crystal	symmetry	case	functional	remark	result
L12 TiIr3	-	Ti-site Cr, substitution level 1/8	DFT-r2SCAN	-	ΔE_sub 2.42 eV
trigonal LaYCu2Si2 (11-20) surface	P-3m1	thickness t = 8.3 Å	HSE12s+SOC	doubtful: the cells may differ in a second way, such as a distortion that only some of them made, so their differences needn't come from the stated change	electronic DOS in a window of about ±0.2 eV centered on the Fermi energy 0.232 states/eV per atom
rhombohedral Sc4RhPd2In	R-3m	Pd-site Li, substitution level 1/8	HISS	-	electronic DOS in a window of about ±0.4 eV centered on the Fermi energy 0.425 states/eV per atom
tetragonal LaPt2ZnSi	P4/nmm	Zn-site Al, dopant: Al, 12.5%	vdW-DF-cx	-	electronic DOS in a window of about ±0.4 eV centered on the Fermi energy 0.690 states/eV per atom
monoclinic ordered Tl2CSe0.5S2.5	C2	-	LAK	-	theoretical VBM–CBM gap 2.00 eV
cubic MnRuCoSn (110) surface	F-43m	thickness t = 8.6 Å	DFT-PBEsol	-	average nearest-neighbour interatomic distance 2.504 Å; vertical distance between the film's topmost and bottommost nuclei 6.984 Å; minimum interatomic distance 2.417 Å
cubic PdTl2F6	Fm-3m	Tl-site Ge, substitution level 1/8	DFT-HSE06	doubtful: it includes the strain energy of another functional's geometry	ΔE_sub 0.96 eV
cubic TaRuCoZn	F-43m	-	DFT-HSE06	doubtful: it includes the strain energy of another functional's geometry	formation energy per atom -0.30 eV atom⁻¹